DFT results

Compound & Theory & Remark & Result \\
\hline
oxygen on a -2% strained rhenium (0001) surface with a layer of technetium just beneath the top atomic layer & r2SCAN (free layers: 3, k points: 12, layers: 6) & - & O adsorption energy at 1/4 ML -3.68 eV; change in work function at 1/4 ML 0.07 eV \\
a Σ9(114) grain boundary in Cu with S for its roomy atom & PET-MAD (a learned potential) & - & segregation energy per defect 0.22 eV; boundary energy 0.82 J/m²; excess volume 0.752 Å \\
O2 on Os(0001), with oxygen at 1/4 ML & the mean of r2SCAN and BEEF-vdW & may be unconverged & work function before O2 arrives 5.46 eV \\
N-doped Rh Σ19(331) grain boundary (interstitial site 1) & r2SCAN (on a learned potential's structure, coarse mesh) & - & segregation energy per defect -0.97 eV; boundary energy 0.31 J/m² \\